OFR2 gives Ir₃S₂ (space group #155) a DOS within ~0.4 eV of E_F of 0.706 states/eV per atom. DFT (r2SCAN) gives a Nb₂AlTiC₄(0 1 0) slab (space group #12) (4.6-Å-thick slab) a WF of 4.27 eV. rev-vdW-DF2 predicts that tellurium-site bismuth (Bi_Te) (next to 3 Mn and 1 Pd) in PdMnTe₂ (space group #160) (on 1 of 14 sublattice sites) (remark: doubtful: it includes the strain energy of another functional's geometry) has a substitutional energy of 0.89 eV. vdW-DF predicts that tungsten-site arsenic (As_W) in D019 Ir₃W (on 1 of 6 sublattice sites) has a DOS within ~0.4 eV of E_F of 0.580 states/eV per atom. rVV10 predicts that a two-dimensional structure of ordered InSe₀.₅S₀.₅ (space group #186) (1L) (remark: doubtful) has an ionisation energy of 6.40 eV. DFT (r2SCAN) predicts that neutral tin on the indium site (Sn_In) (site 2 of 4) in ordered In₄.₅Ga₀.₅Sn (space group #123) (24-atom supercell, elemental reference states) has an E_f of 0.17 eV. DFT (r2SCAN) predicts that a Ni₅Pt₂Fe₂(0 0 1) slab (space group #12) (18.7-Å-thick slab) has a WF of 5.06 eV. hybrid DFT (HSE06) predicts that a Zn₂CdS₂Se(112̄0) slab (space group #160) (5.9-Å-thick slab) has a calculated energy band gap of 3.12 eV. vdW-DF-C09 gives the (001) surface of NaGaAs (space group C2/m) (7.1 Å film) a calculated energy band gap of 0.60 eV. DFT-PBEsol predicts that Co2PtNi8 (space group C2/m) has a cell parameter a of 12.71 Å, a b of 3.503 Å, a cell length c of 5.561 Å, a mass density of 10.87 g/cm3, a ⟨d_NN⟩ of 2.429 Å and a lattice parameter β (conventional cell) of 105.1 deg. hybrid DFT (HSE06) gives the (100) surface of Sc2Zn (space group I4/mmm) (4.9 Å film) a calculated energy band gap of 0.00 eV. DFT-PBEsol gives the (100) surface of RhPd3 (space group I4/mmm) (7.7 Å film) (remark: doubtful: the average over energy may be far from the value at the Fermi level itself, and can even change the other way) a DOS within ~0.2 eV of E_F of 1.895 states/eV per atom. DFT-PBEsol gives MgEr2 (space group I4/mmm) a DOS within ~0.2 eV of E_F of 4.297 states/eV per atom, a mean carrier speed at the Fermi energy of 0.598 10⁵ m/s, a spin polarization P close to the Fermi level of -80.60 % and a largest local spin magnetic moment μ_spin of 2.381 Bohr magnetons. DFT-PBEsol gives NiCoFeMn (space group #156) a B_0 of 264 GPa. DFT (r2SCAN) gives Ga₂InAl₃Te₆ (space group #8) a DOS within ~0.4 eV of E_F of 0.334 states/eV per atom and an excess enthalpy over a mechanical mixture of C2/m In₂GaTe₃ and C2/m Al₂GaTe₃ of 0.575 meV per atom. r²SCAN+D4 gives a neutral copper vacancy (V_Cu) (site 1 of 3) in Cu₁₂Ca (space group #12) (26-atom supercell) a DOS within ~0.4 eV of E_F of 0.300 states/eV per atom. hybrid DFT (HSE06) gives Ni substituting for Ca in K2NiF4-type Ca2SiO4 (space group I4/mmm) (25% Ni) a calculated maximum gap around the Fermi energy of 4.012 eV, a calculated HOMO-LUMO gap of 4.012 eV, a net magnetic moment of the simulation cell (spin only) of 2 Bohr magnetons and a largest local spin magnetic moment μ_spin of 1.681 Bohr magnetons. hybrid DFT (HSE06) gives the (10-10) surface of TaIrRh (space group P63/mmc) (3.8 Å film) (remark: doubtful: it includes the strain energy of another functional's geometry) a surface formation energy of 2.43 J/m². DFT (LDA) predicts that Sn₅GaMg₄ (space group #123) has a DOS within ~0.2 eV of E_F of 0.405 states/eV per atom. sX-LDA predicts that AlNaSe₂ (space group #122) has a calculated energy band gap of 3.15 eV. DFT (r2SCAN) predicts that Sn2GeSi2C (space group Cm) has a DOS within ~0.4 eV of E_F of 0.140 states/eV per atom. hybrid DFT (HSE06) gives Hg₃MgSe₂Te₂ (space group #25) a calculated maximum gap around the Fermi energy of 0.415 eV and a calculated HOMO-LUMO gap of 0.415 eV. PET-OMAD-S (machine-learned potential) gives yttrium-site calcium (Ca_Y) (18-fold site) in AuPd₃YB (space group #191) (on 1 of 6 sublattice sites) a substitutional energy of 0.40 eV. DFT (r2SCAN) predicts that sulfur-site arsenic (As_S) (site 1 of 5) in Zn₅CdS₅Se (space group #8) (on 1 of 15 sublattice sites) has a cell parameter a of 6.727 Å, a b of 3.884 Å, a cell length c of 19.53 Å, an avg. dopant–NN distance (4 neighbors) of 2.510 Å and a volume change per atom of 0.600 %.